Computed values

compound	space group	case	method	remark	result
KNbO3	Amm2	Si substituting for O (6-fold site), 1 in 18	TPSSh	doubtful: differences from other cells or methods may come from unequal k-meshes, smearings or other settings	maximum local spin moment 0.491 Bohr magnetons
CsLiSeO4	F-43m	(110) surface, 8.6 Å film	r2SCAN	-	surface energy σ 0.3 J m⁻²
tetragonal BaFeRhAs2(1 0 0) surface	I-4m2	6.0 Å thick layer	HSE06	-	computed energy band gap 0.0 eV
tetragonal Al2SiTe	I-42d	-	mBEEF	doubtful: it includes the strain energy of another functional's geometry	ΔEf -0.2 eV/atom
SrIrZn2	R-3m	(11-20) surface, 10.7 Å film	LDA	-	vacuum work function 3.8 eV
rhombohedral Ru2PtNi(11-20) surface	R3m	6.7 Å thick layer	PBEsol	-	vacuum work function 4.8 eV
monoclinic CaTl2Br4(1 0 0) surface	C2/m	6.1 Å thick layer	LDA	-	electron affinity 3.2 eV
SrCa4Mg	-	(110) thin film, film thickness ~8 Å, plane indexed on the ordered lattice, La replacing the outermost Ca atoms	rMS-RPBEl	-	density of states within about 0.2 eV of the Fermi energy 1.374 states/eV per atom
tetragonal BaPdAgSb2	P4/nmm	-	r2SCAN+SOC	-	density of states within about 0.4 eV of the Fermi energy 0.361 states/eV per atom
rhombohedral In3Te4	R-3m	-	optPBE-vdW	-	density of states within about 0.4 eV of the Fermi energy 0.301 states/eV per atom
monoclinic Mg2CdO3(0 1 0) surface	Cc	15.1 Å thick layer	PBEsol	-	IP 5.6 eV
cubic ScZrGa4	F-43m	Ti atom occupying a Zr lattice site, site fraction 1/4	MS1	doubtful: it includes the strain energy of another functional's geometry	substitution energy 0.7 eV
hexagonal TaCo3(0001) surface	P63/mmc	6.2 Å thick layer	HSE06	-	net spin moment 0.6 μB/atom
BaMgPdAl	R3m	(11-20) surface, 6.7 Å film	HSE06	-	density of states within about 0.2 eV of the Fermi energy 0.673 states/eV per atom
CaZnO2	P3121	-	SOGGA11	-	computed widest gap in the density of states around EF 3.022 eV; computed E_LUMO − E_HOMO 3.022 eV
trigonal NbW2	P-3m1	-	HSE06	doubtful: it includes the strain energy of another functional's geometry	ΔEf -0.1 eV/atom
Ni3InSnS2	R-3m	neutral In vacancy, 28-atom cell, from the pure elements	optB88-vdW	doubtful: it includes the strain energy of another functional's geometry	formation enthalpy 1.3 eV
MgZrAg	-	(110) thin film, film thickness ~12 Å, plane indexed on the ordered lattice, Au replacing the outermost Ag atoms	PBEsol	-	average nearest-neighbor distance ⟨dNN⟩ 2.803 Å; thickness t measured between outermost atomic centres 9.700 Å; substituent–host NN distance in the slab 2.756 Å
monoclinic TiNiAl6(0 1 0) surface	C2/m	7.8 Å thick layer	PBEsol	-	average nearest-neighbor distance ⟨dNN⟩ 2.574 Å; slab thickness between the outermost nuclei 6.431 Å; shortest interatomic distance d_min 2.382 Å
InAlS3	-	Se substituting for S (site 1 of 3) in a sheet, 1 in 24	HISS	-	IP 7.8 eV
rhombohedral Ag7Cu2(0001) surface	R-3	13.6 Å thick layer	HSE06	-	density of states within about 0.2 eV of the Fermi energy 0.260 states/eV per atom
monoclinic GeSi4C4Sn	Cm	neutral C vacancy (4-fold site), 30-site supercell	HSE06	-	density of states within about 0.4 eV of the Fermi energy 0.105 states/eV per atom
tetragonal CaIrSn3(1 0 0) surface	I4mm	9.5 Å thick layer	WC	doubtful: it includes the strain energy of another functional's geometry	surface energy σ 0.7 J m⁻²
VNi2Si3	P-4m2	Nb substituting for V, 1 in 4	r2SCAN	-	substitution energy 0.1 eV
CoPt2Ni4	P-1	-	r2SCAN	-	cell volume per atom 12 Å3/atom
monoclinic PbSnS2(0 1 0) surface	C2/m	8.2 Å thick layer	r2SCAN	doubtful: the cells may differ in a second way, such as a distortion that only some of them made, so their differences needn't come from the stated change	surface energy σ 0.1 J m⁻²
CaRhAl5	P4/mmm	Zr substituting for Ca, 1 in 4	TM	doubtful: it includes the strain energy of another functional's geometry	substitution energy -1.7 eV
monoclinic SnSi7	P21/m	-	TM	-	density of states within about 0.4 eV of the Fermi energy 0.128 states/eV per atom
monoclinic V3Mo8(1 0 0) surface	C2/m	9.4 Å thick layer	HSE06	doubtful: it includes the strain energy of another functional's geometry	surface energy σ 3.5 J m⁻²
monoclinic TaW2Mo8(1 1 0) surface	C2/m	8.3 Å thick layer	LDA	doubtful: it includes the strain energy of another functional's geometry	surface energy σ 3.6 J m⁻²
L12 NbRu3(3 1 1) surface	-	7.0 Å thick layer	SOGGA	-	vacuum work function 4.3 eV
monoclinic Sn5Se4(0 1 0) surface	P21/c	11.4 Å thick layer	HSE06	-	computed direct band gap 0.474 eV